F_O in amorphous In-Ga-Zn-O (In:Ga:Zn = 2:3:1), O site originally coordinated by Ga (1.83 Å) and two In (2.01 and 2.33 Å); r²SCAN (remark: a learned potential made the glass; not checked against measurements; one site in one model); O-vacancy filling reaction energy vs. ½F₂ (q_empty = 0, q_filled = +1, E_F at CBM, favorable below zero): -3.66 eV; O-vacancy filling reaction energy vs. ½F₂ (q_empty = +2, q_filled = +1, E_F at CBM, favorable below zero): -5.12 eV
N_O in amorphous In-Ga-Zn-O (In:Ga:Zn = 4:2:3), O site originally coordinated by three In atoms at 2.07, 2.10 and 2.17 Å; HISS (remark: a learned potential made the glass; not checked against measurements, and a related check on crystals missed; one site in one model); O-vacancy filling reaction energy vs. ½N₂ (q_empty = 0, q_filled = -1, E_F at CBM, favorable below zero): 1.10 eV; O-vacancy filling reaction energy vs. ½N₂ (q_empty = +2, q_filled = -1, E_F at CBM, favorable below zero): 0.71 eV
F_O in amorphous In-Ga-Zn-O (In:Ga:Zn = 5:1:3), O site originally coordinated by Zn (2.10 Å) and three In (2.10, 2.12 and 2.33 Å); r²SCAN (remark: a learned potential made the glass; not checked against measurements; one site in one model); O-vacancy filling reaction energy vs. ½F₂ (q_empty = 0, q_filled = +1, E_F at CBM, favorable below zero): -4.83 eV; O-vacancy filling reaction energy vs. ½F₂ (q_empty = +2, q_filled = +1, E_F at CBM, favorable below zero): -3.82 eV
F_O in amorphous In-Ga-Zn-O (In:Ga:Zn = 4:1:1), on a fourfold-coordinated O site with In neighbors at 2.05, 2.18, 2.26 and 2.46 Å in the defect-free host; DD-PBE0 (remark: a learned potential made the glass; not checked against measurements; one site in one model); O-vacancy filling reaction energy vs. ½F₂ (q_empty = 0, q_filled = +1, E_F at CBM, favorable below zero): -4.62 eV; O-vacancy filling reaction energy vs. ½F₂ (q_empty = +2, q_filled = +1, E_F at CBM, favorable below zero): -4.27 eV
amorphous Ga₂O₃ with one O atom replaced by N, O site originally coordinated by three Ga atoms at 1.82, 1.91 and 1.95 Å; HSE (remark: a learned potential made the glass; not checked against measurements, and a related check on crystals missed; one site in one model); O-vacancy filling reaction energy vs. ½N₂ (q_empty = 0, q_filled = -1, E_F at CBM, favorable below zero): -0.19 eV; O-vacancy filling reaction energy vs. ½N₂ (q_empty = +2, q_filled = -1, E_F at CBM, favorable below zero): -1.16 eV
F_O in amorphous In-Ga-Zn-O (In:Ga:Zn = 5:1:6), O site originally coordinated by two Zn at 2.02 and 2.03 Å and two In at 2.17 and 2.19 Å; r²SCAN (remark: a learned potential made the glass; not checked against measurements; one site in one model); O-vacancy filling reaction energy vs. ½F₂ (q_empty = 0, q_filled = +1, E_F at CBM, favorable below zero): -4.85 eV; O-vacancy filling reaction energy vs. ½F₂ (q_empty = +2, q_filled = +1, E_F at CBM, favorable below zero): -4.02 eV
F_O in amorphous In-Ga-Zn-O (In:Ga:Zn = 1:3:2), first coordination shell of the O site before defect formation: Ga 1.79 Å, Zn 1.94 Å, Zn 2.10 Å, In 2.41 Å; r²SCAN (remark: a learned potential made the glass; not checked against measurements; one site in one model); O-vacancy filling reaction energy vs. ½F₂ (q_empty = 0, q_filled = +1, E_F at CBM, favorable below zero): -3.85 eV; O-vacancy filling reaction energy vs. ½F₂ (q_empty = +2, q_filled = +1, E_F at CBM, favorable below zero): -4.88 eV
N_O in amorphous In-Ga-Zn-O (In:Ga:Zn = 3:2:1), O site originally coordinated by two Ga at 1.85 and 1.88 Å and one In at 2.20 Å; HISS (remark: a learned potential made the glass; not checked against measurements, and a related check on crystals missed; one site in one model); O-vacancy filling reaction energy vs. ½N₂ (q_empty = 0, q_filled = -1, E_F at CBM, favorable below zero): -0.47 eV; O-vacancy filling reaction energy vs. ½N₂ (q_empty = +2, q_filled = -1, E_F at CBM, favorable below zero): -0.52 eV